First-principles data

With r2SCAN with HSE06 band edges, we obtain for Sn4As3 on top of GaN(000-1) (remark: this method failed its lab check) an n-type SBH of 1.19 eV and a p-type SBH of 1.97 eV.

Calculations on YZn3 on top of Ge(110) with r2SCAN with HSE06 band edges (remark: this method failed its lab check) yield an n-type SBH of 0.38 eV and a p-type SBH of 0.27 eV.